| Compound | System | Functional | Remark | Result |
|---|---|---|---|---|
| an O vacancy with added H near the interface of amorphous SiO2 on amorphous InGaZnO4 | 1.5 Å into the amorphous SiO2 from interface 2 | DFT-HSE06 | one site in one model; not checked against measurements | binding energy (positive if bound) relative to a free H atom (charge +1 before and after) 3.80 eV |
| α-cristobalite SiO2(101) with 4.9 single silanols per nm² | band of the O-H stretch of weakly hydrogen-bonded OH bonded to Si (3 modes per cell) at the reacting site after the step O-SiMe3* + WF6 → O-WF5* + SiMe3F (earlier: SiMe3(NMe2) binds at O-H and loses NMe2 as HNMe2), 1.6 nm² cell | DFT-PBEsol | such values missed their lab check in r2SCAN+rVV10; the product may have lower forms | harmonic wavenumber (intensity-weighted mean) 3567 cm-1 |